First-principles data

Mg$_{2}$GeO$_{4}$ (No. 12) was studied in TPSS, where its enthalpy of formation equals -2.27 eV per atom.